HSE06 on r2SCAN geometries gives a Zn atom (bonded to 4 O at 1.92 to 2.01 Å) in non-crystalline Ga-Zn oxide of metal composition Ga:Zn = 1:5 (defect-free, melt-quenched sample 1) (remark: such values missed their lab check; a learned potential made the glass; the sign means little, as η is near 1) a quadrupole coupling C_Q of ⁶⁷Zn of 15.8 MHz.

PBE0-D3(BJ)//ωB97X-D3(BJ) gives the gas-phase DEA channel Hf(CF3)Cl3 + e⁻ → HfCl3 + CF3⁻ (remark: not checked against measurements) a thermochemical threshold energy at 0 K of 1.51 eV.

transition-state theory on optB88-vdW//r2SCAN+rVV10 gives the reaction [CH3O3S]* + Mo(CO)6 → [CH3O3S]Mo(CO)5* + CO at a full inhibitor layer of methanesulfonic acid (bound by MeSO3H → CH3SO3* + ½ H2; 6.1 per nm²) on W(110) (clean surface) (at a gas pressure of 10 Pa, in a 1.48 nm² simulation cell) (remark: not checked against measurements; with estimated vibrations) a Arrhenius activation energy of the reaction from the adsorbed state (250 °C) of 1.11 eV, a log10 of the rate constant of the reaction from the adsorbed state in s⁻¹ (250 °C) of -0.7, a log10 of the reverse rate constant in s⁻¹ (250 °C) of 8.5 and a log10 of the reaction probability per collision (250 °C) of -13.7.

DFT (LDA) gives w-GaN:Sc with Sc at 50% of cation sites, located in every other (0001) cation plane (relaxed lattice, Ga24Sc24N48 simulation cell, single ferroelectric domain) (remark: not checked against measurements) a piezoelectric constant e33 of 1.76 C/m², a piezoelectric constant e31 of -0.43 C/m², a piezoelectric constant e15 of -0.32 C/m² and a piezoelectric constant e31,f of a clamped film of -1.57 C/m².

harmonic transition-state theory on optB88-vdW//rev-vdW-DF2 predicts that the reaction MoCl5* + B* → MoCl4* + BCl* on Mo(110) precovered with 23.2 B per nm² (1.12 nm² cell) (remark: the same calculation in rev-vdW-DF2 missed its lab check on clean surfaces' barriers; the barrier may be too low, as DFT didn't follow the whole path; DFT didn't follow the whole path) has a log10 of the forward rate constant in s⁻¹ (200 °C, per site at unit coverages) of 8.6, a log10 of the forward rate constant in s⁻¹ (300 °C, per site at unit coverages) of 9.3 and a log10 of the forward rate constant in s⁻¹ (400 °C, per site at unit coverages) of 9.8.

HSE06 on r2SCAN geometries predicts that a Ga atom (neighbours O at 1.86, 1.87, 1.88 and 1.89 Å; nearest metal Ga at 3.12 Å; 2.38 Å from the defect) at interstitial H (charge 0; as unbonded H; nearest metals Ga at 2.4 Å, Ga at 2.7 Å, Ga at 2.8 Å, Ga at 2.9 Å and Ga at 3.0 Å) in glassy Ga2O3 (remark: a learned potential made the glass; this method's Ga and In couplings were 30 to 70% too small in two measured radicals; the isotropic part lacks core polarization; this form is never the stable one in HSE06) has an isotropic ⁶⁹Ga hyperfine coupling of -52.7 MHz, a principal ⁶⁹Ga hyperfine value (smallest in size) of -47.5 MHz, a principal ⁶⁹Ga hyperfine value (middle in size) of -55.1 MHz and a principal ⁶⁹Ga hyperfine value (largest in size) of -55.4 MHz.

HSE06 on r2SCAN geometries predicts that an O atom (bonded to 2 Ga and 1 Zn at 1.82 to 2.07 Å) in low-density a-InGaZnO4 (ρ = 5.24 g/cm³) (defect-free, melt-quenched sample 4) (remark: such values missed their lab check; a learned potential made the glass) has a quadrupole coupling C_Q of ¹⁷O of 3.67 MHz.

r2SCAN-D4//ωB97X-D3(BJ) predicts that the gas-phase ion-pair formation e⁻ + SiMe2(NHtBu) → SiMe2⁻ + NHtBu⁺ (rearranged) + e⁻ (remark: not checked against measurements) has a thermochemical threshold energy at 0 K of 7.66 eV.

hybrid DFT (HSE06) gives Hf_i near the m-HfO2(001)/a-SiO2 interface (d = 1.1 Å from interface 2 into a-SiO2, bonding: 5 O (q = +4), 6 O (q = -2)) (remark: one site in one model; a metastable level; includes a wider rearrangement of the stack; the defect moves or rebonds away from this site; this method missed its lab check) a transition level above valence band of monoclinic HfO2 (+3/+2) of 2.47 eV, a transition level below conduction band of monoclinic HfO2 (+3/+2) of 3.21 eV, a transition level above valence band of amorphous SiO2 (+3/+2) of 3.08 eV, a transition level below conduction band of amorphous SiO2 (+3/+2) of 4.39 eV, a transition level above valence band of monoclinic HfO2 (+2/+1) of 4.62 eV and a transition level below conduction band of monoclinic HfO2 (+2/+1) of 1.07 eV.

a collision-limit estimate on ωB97M-V//PBE0-D3(BJ) with Lindemann falloff gives the gas-phase reaction Al(C2H5)2F → Al(C2H5)(CH2)F + CH3 (remark: not checked against measurements) a log10 of an upper bound on the rate constant in s⁻¹ (300 °C, in 100 Pa of N2) of -12.7.

optB86b-vdW on r2SCAN geometries predicts that Li migration by the vacancy mechanism in CoSi2 in Fm-3m (on Si's site, paired with a vacancy of Si) (remark: not checked against measurements) has a solute-vacancy binding energy (positive if they attract) of 0.10 eV.

one-shot HSE06 on r2SCAN+rVV10 orbitals and geometries predicts that a free-standing α-Al2O3(11-20) slab (corundum, R-3c) with 6 cation layers (indexed with a = 4.8 Å, b = 4.8 Å, c = 13.0 Å, slab cell relaxed in plane, per-area values normalized to the as-cut area, no adsorbates) (remark: not checked against measurements; the k-mesh can miss a band edge) has an electron affinity (from the bulk band edge, mean of both faces) of 1.52 eV.

B3LYP-D4/C-PCM gives the second intermediate in the aqueous cleavage of the Si-O bond of Si(OH)3-OCH3 (a cluster model of deposited SiO2) by HF (3 further explicit waters, etchant at 1 mol/L, associative path; at this point: adduct) a Si-O distance (bond to the leaving group) of 1.879 Å, a Si-F distance (new bond) of 1.706 Å and an angle between the new bond and the bond to the leaving group of 179 degrees.

DFT (PBEsol) gives SrTiO3 in the perovskite structure with 1 Zn and 2 La substituting for Ti and Sr, respectively, per 4 f.u. (most stable configuration found, fully relaxed, P1 symmetry, pseudocubic a ≤ b ≤ c, clamped single-domain values at 0 K) (remark: the same calculation in r2SCAN+rVV10 missed its lab check; the cell is polar, so this may be a frozen ferroelectric's response; omits the quantum motion that keeps real SrTiO3 non-polar) a permittivity between fields of ±1 MV/cm (along a) of 110, a polarization induced by 1 MV/cm (along a, in the stiffer sense) of 8.34 μC/cm², an energy density stored at 1 MV/cm (along a, in the stiffer sense) of 3.54 J/cm³, a polarization induced by 1 MV/cm (along a, in the softer sense) of 11.04 μC/cm² and an energy density stored at 1 MV/cm (along a, in the softer sense) of 4.65 J/cm³.

RPBE + a wind-force scattering model gives the jump of one solute Ta atom into a neighboring Nb vacancy in Nb in Im-3m (2.86 Å jump with fractional vector 0.5, 0.5, 0.5) (remark: the same calculation in r2SCAN missed its lab check; its sign is often wrong in transition metals) an electron-wind coefficient K, the wind's effective charge times the resistivity (negative if pushed along the electron flow) (current along the jump) of 101 μΩ cm.

r2SCAN+rVV10 gives single Li atom on free-standing monolayer 1H-MoSe2 with one Se of the top layer substituted by O (at the energy maximum along the penetration reaction coordinate) a deformation energy of the sheet of 2.52 eV.

optB88-vdW//rev-vdW-DF2 gives CHNH* → CH* + NH* on Al/Ni-terminated NiAl(110) (remark: the same calculation in rev-vdW-DF2 missed its lab check) an activation barrier from the adsorbed reactant of 0.86 eV.

DD-RSH-CAM predicts that Ni on Mo's site in 3R-MoS2 in R3m (remark: less sure for a partly filled d or f shell; a charge may not be stable; this method missed its lab check) has a transition level above valence band (-2/-3) of 1.34 eV and a transition level below conduction band (-2/-3) of 0.04 eV.

r2SCAN+rVV10 gives a freestanding (101)-oriented Hf0.5Zr0.5O2 thin film 6 cation layers thick, cut from the ferroelectric orthorhombic Pca2_1 phase ([001] polar axis, Hf and Zr on alternating atomic planes, pristine surfaces) (remark: not checked against measurements) an energy of the crystal that it was cut from relative to the bulk monoclinic (P21/c) phase of 38.7 meV per cation and a vacuum level at the polarization's positive face minus that at its negative face of -0.90 eV.

B2GP-PLYP-D3(BJ)//ωB97X-D3(BJ) gives the gas-phase bond fission of TeH(NCO) yielding Te(NCO) + H (remark: not checked against measurements) a bond dissociation energy at 0 K of 2.48 eV.

DFT (PBEsol) predicts that w-Al0.67Sc0.33N:Y with Y at 8.33% of cation sites ((0001) film, -1% biaxial strain, one Al28Sc16Y4N48 SQS, single-domain) (remark: not checked against measurements) has a piezoelectric constant e33 of 2.44 C/m², a piezoelectric constant e31 of -0.74 C/m², a piezoelectric constant e15 of -0.35 C/m² and a piezoelectric constant e31,f of a clamped film of -2.40 C/m².

DFT (PBEsol) gives the band of the Mo-Cl stretch of Cl bonded to Mo and Ru (mixed with the Ru-Cl stretch of Cl bonded to Mo and Ru; one mode per cell) at the reacting site after the step MoO2Cl2 → MoOCl2* + O* on bare Ru(0001) (1.0 nm² cell) (remark: not checked against measurements; the product may have lower forms) an infrared intensity (per cell, field normal to the surface) of 1.9 km/mol.

a mean-field microkinetic model on optB88-vdW//rev-vdW-DF2 (worse than guessing on published processes) gives thermal ALD cycle IrCl3/purge/HI/purge/H2/purge for Ir growth on Ir(111) (doses: 10 Pa for 2 s then 100 Pa for 10 s then 100 Pa for 10 s, with 5 s purges) (remark: this model missed its lab check; self-limited growth) a net Ir growth per cycle (100 °C) of 0.91 atoms/nm² and a net Ir growth per cycle (200 °C) of 3.7 atoms/nm².

ωB97M-V//PBE0-D3(BJ) gives the gas-phase reaction ZrF4(OMe2) → ZrF4 + Me2O (remark: not checked against measurements) a bond dissociation enthalpy at 298 K of 83.4 kJ/mol, a Gibbs energy of reaction at 298 K and 1 bar of 42 kJ/mol, a Gibbs energy of reaction at 500 K and 1 bar of 11 kJ/mol and a Gibbs energy of reaction at 700 K and 1 bar of -18 kJ/mol.